OFR2 run on ordered Sn0.125Ge0.875 in C2/m, no. 12 finished: N(E) within ~0.4 eV of E_F = 0.045 states/eV per atom
GGA-PBEsol run on NiCu5In2 in P4/mmm, no. 123, neutral In vacancy defect (next to 12 Cu), 32-atom cell finished: N(E) within ~0.4 eV of E_F = 0.402 states/eV per atom